Calculated properties

According to r2SCAN-L, In3Sn in Pm-3m (remark: doubtful) has a density of states N(E) averaged over approximately E_F ± 0.2 eV of 0.407 states/eV per atom and an average v_F of 11.25 10⁵ m/s.
At the vdW-DF3-opt1 level, In substituting for Pb (site 4 of 4) in Pb4Sn3Se2Te5 in Cm (1 in 12) shows a ΔE_sub of 0.42 eV.
At the DFT (LDA) level, the (10-10) surface of Rh2Ga2Ge in P-3m1 (14.3 Å film) shows a vacuum work function of 4.79 eV.
According to DFT-PBEsol, Ta4VMo in P4/mmm has a single-crystal elastic constant C33 of 321.3 GPa, a single-crystal elastic constant C44 of 55.35 GPa, a ν_H of 0.356, a longitudinal wave velocity of the polycrystalline aggregate of 4.604 km s⁻¹, a S-wave velocity of the polycrystalline material of 2.180 km s⁻¹ and a Debye temperature from elastic constants of 287.1 K.
According to DFT (r2SCAN), a (001) slab of hafnium vanadium oxide (HfVO4) in P21/c (4.9 Å thin film) has an ionization potential of 6.04 eV.
According to DFT (r2SCAN), neutral Va_{Si} (site 2 of 3) in Ta4MoSi3C8 in P3m1 (48 atoms per supercell, pure elements as reference) has an E_form of 3.09 eV.
At the DFT-PBEsol level, neutral Cu_{Pt} (site 2 of 4) in Pt9Cu2In intermetallic in P4/mmm (24 atoms per supercell, pure elements as reference) shows an E_form of 0.07 eV.
At the DFT-PBEsol level, Zn substituting for Al in Sc6Al2CN in I4/mmm (1 in 6) shows a ΔE_sub of 0.65 eV.